formula  system  functional  remark  net Bader charge of the reacting Mo atom at the TS [e]  net Bader charge of the reacting Ta atom at the TS [e]
bare Mo(110)  reaction [C5H14NSi]* + Ta(NtBu)(NMe2)3 → NMe2* + [C5H14NSi]Ta(NtBu)(NMe2)2* (Ta(NtBu)(NMe2)3 = (tert-butylimido)tris(dimethylamido)tantalum) at a full inhibitor layer of (dimethylamino)trimethylsilane (bound by SiMe3(NMe2) → SiC5H14N* + ½ H2; 2.0 per nm²), 1.54 nm² cell  r2SCAN+rVV10  an unconfirmed saddle  -0.09  2.46